- B at the Σ3 (111)[11̄0] symmetric tilt grain boundary in bcc W, interstitial, 2.87 solute atoms/nm²: PBEsol + Landauer transport (remark: the same calculation in r2SCAN missed its lab check on pure metals' clean boundaries; may not be converged) increase in resistance-area product over the clean boundary -0.1 fΩ m², Sharvin-corrected specific resistance 1.31 fΩ m², mean electron reflectivity 54.9 %, G/A (Landauer) 0.4192 ×10¹⁵ S/m²
- H-loss channel forming CFBrI⁻ in DEA to gaseous CHFBrI: B2GP-PLYP-D3(BJ)//ωB97X-D3(BJ) (remark: not checked against measurements) minimum energy thermochemically required for the reaction at 0 K 1.62 eV
- gas-phase reaction CH2NH → CH2N + H: PBE0-D3(BJ) ΔH_rxn at 298 K 353.9 kJ mol⁻¹, ΔS_reaction (T = 298 K, P = 1 bar) 112 J/(mol K)
- gaseous ZrMeF, name: fluoro(methyl)zirconium: r2SCAN-D4//ωB97X-D3(BJ) (remark: the singlet is spin-contaminated, so the true gap may differ much; a ground state's spin is unsure) singlet–triplet electronic energy gap (E_S − E_T) 0.09 eV